DFT results

According to SevenNet-l3i5 (machine-learned potential), MnCo7 [Fm-3m] has an enthalpy of formation of 0.02 eV/atom.
According to SG4, Cd₃Be₂S₄Se [R3m] has an enthalpy of formation of -0.57 eV/atom.
At the r2SCAN level, Sr₄ZnAu [P4/mmm] shows an enthalpy of formation of -0.26 eV/atom.
At the PET-MAD-S 1.6 (machine-learned potential) level, Ca3In2Ga [Cmmm] shows an enthalpy of formation of -0.53 eV/atom.
According to HSE06, Ba₂CaMgN₈ [C2] has an enthalpy of formation of -0.16 eV/atom.
According to r2SCAN, ScPdCu [Cmcm] has an enthalpy of formation of -0.60 eV/atom.
According to AM05, ZrPt8 [I4/mmm] (remark: doubtful: it includes the strain energy of another functional's geometry) has an enthalpy of formation of -0.50 eV/atom.
At the PET-OMat-S (machine-learned potential) level, MgAgCu₂ [P4/mmm] shows an enthalpy of formation of -0.05 eV/atom.
According to PBEsol, PdRhIn2 [Fm-3m] has an enthalpy of formation of -0.45 eV/atom.
At the r2SCAN+rVV10 level, CsNaLi4AsP [Pmm2] shows an enthalpy of formation of -0.62 eV/atom.
At the r2SCAN level, Cd₃Hg₃Se₂Te₃S [Cm] shows an enthalpy of formation of -0.43 eV/atom.
According to PET-MAD-S 1.6 (machine-learned potential), Li2ThGeS4 [P2/m] has an enthalpy of formation of -1.48 eV/atom.
According to r2SCAN, normal spinel CuGa₂O₄ (remark: doubtful: the cell's symmetry or starting geometry may have kept it from a lower structure) has an enthalpy of formation of -1.62 eV/atom. When it is measured, the formation enthalpy is -1228 kJ/mol (298 K).
According to PET-OMAD-S (machine-learned potential), NbMoPd [P4/nmm] has an enthalpy of formation of -0.22 eV/atom.
At the HSE06 level, ScInAuAl [Pmmm] shows an enthalpy of formation of -0.51 eV/atom.
At the r2SCAN level, MoCo₂B₂ [I4/mmm] shows an enthalpy of formation of -0.24 eV/atom.
At the r2SCAN level, Sc4PTe4 [C2/m] shows an enthalpy of formation of -1.51 eV/atom.
According to PBEsol, MgCdSe2 [P21/m] has an enthalpy of formation of -0.80 eV/atom.
At the LDA level, stannite Ag₂CdGeSe₄ [I4̄2m] shows an enthalpy of formation of -0.23 eV/atom.
According to BEEF-vdW, HfZr2Se3Te3 [Cm] has an enthalpy of formation of -1.08 eV/atom.
At the PBEsol+D3(BJ)+SOC level, SrLa₂S₂H₄ [I4/mmm] shows an enthalpy of formation of -1.36 eV/atom.
At the r2SCAN level, PdAuAgIn [P4₂/mmc] shows an enthalpy of formation of -0.29 eV/atom.
According to OFR2, Cd2Zn2STe3 [Pm] (remark: doubtful: it includes the strain energy of another functional's geometry) has an enthalpy of formation of -0.48 eV/atom.
According to BEEF-vdW, Ta₂V₄CN₂ [C2] (remark: doubtful: it includes the strain energy of another functional's geometry) has an enthalpy of formation of -0.74 eV/atom.
According to SevenNet-l3i5 (machine-learned potential), WCr₂ [Fd3̄m] has an enthalpy of formation of -0.04 eV/atom.
At the WC level, CaY₂InS [P4/mmm] shows an enthalpy of formation of -1.04 eV/atom.
According to r2SCAN+rVV10, Rh₂CuGa [Fm3̄m] has an enthalpy of formation of -0.41 eV/atom.
At the PBEsol+D3(BJ) level, Mg3PI3 [Pm] (remark: doubtful: it includes the strain energy of another functional's geometry) shows an enthalpy of formation of -1.01 eV/atom.
At the SCAN level, Cs₂NaTaSe₄ [I4̄2m] shows an enthalpy of formation of -1.26 eV/atom.
According to PBEsol, Ge₃Si₂C [I4̄m2] has an enthalpy of formation of 0.38 eV/atom.
According to PET-OMat-S (machine-learned potential), CuHg2GaSe3S [Cm] has an enthalpy of formation of -0.32 eV/atom.
According to PBEsol, Hf₂N₂O [I4/mmm] (remark: doubtful: two programs disagree under PBEsol) has an enthalpy of formation of -2.24 eV/atom.